First-principles data

At the revPBE+D3 level, a (010)-oriented surface of InGaAl2Sb4 (space group Cm) (t_film = 6.6 Å) shows an ionization energy of 4.51 eV.